Simulation summary

| compound | symmetry | case | theory | remark | result |
|---|---|---|---|---|---|
| monolayer H-terminated Si(110) (one H per top Si atom) after adsorbing 3.2 HCl molecules per nm² | - | surface unit cell of 1.25 nm² | r2SCAN+rVV10 | a rebuilt layer, which a real surface needn't reach; from a provisional projection | ICOHP_avg,before of retained Si–Si back bonds for surface Si that ends up bonded to 1 added H -5.54 eV; mean ICOHP of the intact Si–Si back bonds after modification, for surface Si bonded to 1 added H -5.59 eV |
| ZrO₂:Ge (Pca2₁, Ge on 6.25% of cation sites) | - | (111) film, +2% biaxial strain, Zr₃₀Ge₂O₆₄ SQS cell, homogeneous polarization switching with polar and spacer layers interchanged | PBEsol | the same calculation in r2SCAN+rVV10 missed its lab check; the polar phase is strongly distorted; real films switch at far lower fields | forward-switching intrinsic E_c, from the steepest gradient of the energy–polarization path 3.7 MV/cm; intrinsic coercive field for backward switching, from the steepest slope of the energy path 3.6 MV/cm |
| hexagonal niobium disilicide | P6₂22 | boron substituting for silicon (B_{Si}) | r2SCAN | not checked against measurements | defect formation energy relative to the lowest-energy B site at the Nb-rich limit where a native defect becomes spontaneous 0.00 eV; defect formation energy relative to the lowest-energy B site at the Si-rich limit where a native defect becomes spontaneous 1.82 eV; relative formation energy of B (most stable site = 0) at chemical potentials midway between the two limits 0.68 eV |
| reactant complex of the gas-phase oxidative addition Mo(CH2CHCH2)Cp(CO) + Si2H6 → Mo(CH2CHCH2)(SiH3)2Cp(CO) | - | singlet state | PBE0-D3(BJ)//ωB97X-D3(BJ) | not checked against measurements | enthalpy relative to the separated reactants at 298 K -136.1 kJ mol⁻¹ |
| adatom of Au on the S face of free-standing Janus 2H-WSSe monolayer | - | - | rev-vdW-DF2 | not checked against measurements | uncharged-defect formation energy (μ_Au from bulk fcc Au) 2.50 eV |
| low-density non-crystalline InGaZnO₄ (mass density 5.24 g/cm³) | - | Zn atom (with a share of the trapped electrons; neighbours O at 1.90, 1.93, 1.97 and 2.24 Å; nearest metal Ga at 3.19 Å; 2.46 Å from the defect) at an O vacancy (charge 0; the missing O was bonded to 2 In and 2 Zn; nearest metals In at 1.8 Å, In at 2.2 Å, Zn at 2.5 Å and Zn at 2.6 Å) | r2SCAN ΔSCF | not checked against measurements; a learned potential made the glass | Zn 2p binding energy relative to the average for zinc in the defect-free film 0.33 eV |
| amorphous-phase HfAl₂O₅ | - | reaction Al-O + H2O → Al-OH + H-O of one molecule with one Al-O bond, single reaction site chosen for low E_TS and low E_product, 1.73 Å bond, first shell of attacked Al: 4 O, of leaving O: 3 Al, θ at O = 116° and 125° relative to the bond | r2SCAN+rVV10 | a learned potential made the glass | zero-point contribution to the precursor-state energy (referenced to the gas-phase molecule and pristine glass) 0.09 eV |
| monoclinic gallium sesquioxide | - | phosphorus interstitial (Pᵢ), using elemental reference phases for the atomic chemical potentials | HSE06 | a lower state may be missing; an unsure finite-size correction; not checked against measurements | ΔH_f (E_F = E_VBM + E_g/2) -0.16 eV; favoured charge state with the Fermi energy at the middle of the band gap 5 e; formation energy at the VBM for charge state +5 -10.72 eV |
| V_O near the a-HfO₂/a-InGaZn₄O₇ interface | - | a-InGaZn₄O₇ side of interface 1, d = 1.8 Å | TASK | one site in one model; shallow levels aren't counted; a lower structure may be missing | equilibrium charge state over the entire bandgap of amorphous InGaZn₄O₇ 2 e |
| adsorbate-free Ru(0001) | - | Hf atom (in C10H10ClHf; bonded to 10 C and Cl, and to 3 Ru of the surface) of reacted HfCp2Cl2 (split into C10H10ClHf (on Ru) and Cl (on Ru)), coverage 0.99 × 10¹⁴ cm⁻² | RPBE ΔSCF on r2SCAN+rVV10 geometries | its lab check passed, but had no case like this; its calibration, in a metal, may not carry over; other products may be lower; less sure for a transition metal in a compound | Fermi-referenced Hf 4f7/2 XPS binding energy calibrated to a single measured peak 15.55 eV |
| freestanding (110)-oriented tetragonal Hf₀.₅Zr₀.₅O₂ (P42/nmc) thin film with a thickness of 6 cation layers | - | indexed using lattice parameters 3.6, 3.6 and 5.2 Å, alternating planes of hafnium and zirconium, uptake of 2 NH₃ per 26 Å² cell on each face | HSE06 on r2SCAN+rVV10 geometries | not checked against measurements | bulk energy difference ΔE, parent phase minus monoclinic (P21/c) phase 124.8 meV per cation |
| aluminium antimonide | - | tungsten substituting for aluminum (W_{Al}), using elemental reference phases for the atomic chemical potentials | rev-vdW-DF2 with HSE06 band edges | not checked against measurements | ΔH_f (E_F = E_VBM + E_g/2) 4.46 eV; favoured charge state with the Fermi energy at the middle of the band gap 1 e |